Compound; Symmetry; Case; Method; Average bond length from Ag to its 8 closest atoms [Å]
BaPt2CuAgAu; Pma2, no. 28; 2 + 2 superlattice; DFT (r2SCAN); 2.819
AgAuIn2; Pmc2_1, no. 26; 1 + 1 superlattice; DFT (r2SCAN); 2.904